Calculated properties

- monoclinic-phase ZrO2(-111) with no adsorbates, reaction SiCl3* → SiCl2* + Cl* (further dissociation; following Si2Cl6 → SiCl3* + SiCl3*; the grafted Si is bonded to one O of the surface; SiCl3 = trichlorosilyl), cell cross-section 1.33 nm² parallel to the surface: r2SCAN+rVV10 d_Cl-Zr (new bond, final state) 2.81 Å, d_Si-O (new bond, final state) 1.62 Å
- Se-site Si in free-standing 1T-HfSe2 single layer: r2SCAN+rVV10 (remark: such values missed their lab check) trap level E_t − E_v (2+/+) 0.33 eV, trap depth E_c − E_t (2+/+) 0.62 eV, (+2/+1) charge transition level relative to the vacuum level -5.57 eV, trap level E_t − E_v (+/0) 0.52 eV, trap depth E_c − E_t (+/0) 0.43 eV, (+1/0) charge transition level relative to the vacuum level -5.38 eV